First-principles data

* dissociation of adsorbed BH$_{2}$OC(CF$_{3}$)(CHC(CF$_{3}$)(O)) into adsorbed BHOC(CF$_{3}$)(CHC(CF$_{3}$)(O)) and an adsorbed H atom on the (0001) surface of Ru: r2SCAN+rVV10//rev-vdW-DF2 (remark: the same calculation in rev-vdW-DF2 missed its lab check; DFT didn't follow the whole path) activation energy from the adsorbed reactant 0.09 eV, TS energy vs. gas-phase reactant -3.83 eV
* carbon-depositing step CCCC* → CCC* + C* on the (111) face of rhodium: optB88-vdW//rev-vdW-DF2 (remark: the same calculation in rev-vdW-DF2 missed its lab check) activation energy from the adsorbed reactant 1.26 eV
* reaction CH* → C* + H* on Si-terminated hexagonal MoSi2(10-11): RPBE//rev-vdW-DF2 activation energy from the adsorbed reactant 1.69 eV
* reaction Al(CH2CHCH2)(N(CH3)2)* → Al(N(CH3)2)* + CH2CHCH2* on Al/Rh-terminated RhAl(110): rev-vdW-DF2 (remark: this method missed its lab check) activation energy from the adsorbed reactant 0.67 eV
* reaction Hhfac* → hfac* + H* on Cu(111), Hhfac: hexafluoroacetylacetone (enol), hfac: hexafluoroacetylacetonate: RPBE//rev-vdW-DF2 (remark: the reactant is unbound in this method, so this means little) activation energy from the adsorbed reactant 1.06 eV
* reaction Al(acac)(CH3)2* → Al(CH3)2* + acac* on Al-terminated θ-CuAl2(001), acac: acetylacetonate: optB88-vdW//rev-vdW-DF2 (remark: the same calculation in rev-vdW-DF2 missed its lab check) activation energy from the adsorbed reactant 0.96 eV, TS energy vs. gas-phase reactant -1.18 eV
* Al(CH$_{3}$)F$_{2}$* -> Al(CH$_{3}$)F* + F* on γ-TiAl(110) with Al termination: RPBE//rev-vdW-DF2 activation energy from the adsorbed reactant 0.59 eV, TS energy vs. gas-phase reactant -0.70 eV
* the reaction Al(CH3CH(CH2)CH3)3* → Al(CH3CH(CH2)CH3)2* + CH3CH(CH2)CH3* on Al/Sc-terminated Al3Sc(111): r2SCAN+rVV10//rev-vdW-DF2 (remark: the same calculation in rev-vdW-DF2 missed its lab check) activation energy from the adsorbed reactant 0.24 eV, TS energy vs. gas-phase reactant -1.35 eV
* C$_{2}$H$_{5}$ ligand loss (Al(Me-amd)(C$_{2}$H$_{5}$)* → Al(Me-amd)* + C$_{2}$H$_{5}$*) on IrAl(110) with mixed Al/Ir termination, Me-amd: N,N'-dimethylacetamidinate: r2SCAN+rVV10//rev-vdW-DF2 (remark: the same calculation in rev-vdW-DF2 missed its lab check; an earlier saddle may be higher) activation energy from the adsorbed reactant 0.47 eV
* Si$_{3}$H$_{8}$* → SiH$_{3}$SiHSiH$_{3}$* + H* on Si-terminated TiSi(210) (b < c < a): rev-vdW-DF2 (remark: this method missed its lab check; an adsorbate has partly split; it probably has a faster way to split) activation energy from the adsorbed reactant 0.51 eV
* the reaction C2H2* → CHC* + H* on Si-terminated C49-TiSi2(021) (axes a < c < b): RPBE//rev-vdW-DF2 activation energy from the adsorbed reactant 0.66 eV, TS energy vs. gas-phase reactant -1.11 eV
* *MoO$_{2}$Cl → *MoOCl + *O over Mo(111): optB88-vdW//rev-vdW-DF2 (remark: the same calculation in rev-vdW-DF2 missed its lab check) activation energy from the adsorbed reactant 0.89 eV
* *CH$_{3}$NCH$_{2}$ → *CH$_{3}$NCH + *H on TaSi$_{2}$(10-12) (Si-terminated): r2SCAN+rVV10//rev-vdW-DF2 (remark: the same calculation in rev-vdW-DF2 missed its lab check) activation energy from the adsorbed reactant 0.87 eV, TS energy vs. gas-phase reactant -1.23 eV
* the reaction cyclo[CH(SiH2)CHCHCHCH]* → (Cp)* + SiH2* on Si-terminated NbSi2(10-12): optB88-vdW//rev-vdW-DF2 (remark: the same calculation in rev-vdW-DF2 missed its lab check) activation energy from the adsorbed reactant 0.91 eV
* the reaction MoO2(NH3)Cl* → MoO2(NH3)* + Cl* on Mo/N-terminated β-Mo2N(001): r2SCAN+rVV10//rev-vdW-DF2 (remark: the same calculation in rev-vdW-DF2 missed its lab check; the barrier may be too low, as DFT didn't follow the whole path) activation energy from the adsorbed reactant 0.50 eV
* conversion of the ring species cyclo[C(C)CHCHCHCH]* to cyclo[C(C)CCHCHCH]* with release of H* onto Ir(211): optB88-vdW//rev-vdW-DF2 (remark: the same calculation in rev-vdW-DF2 missed its lab check) activation energy from the adsorbed reactant 0.93 eV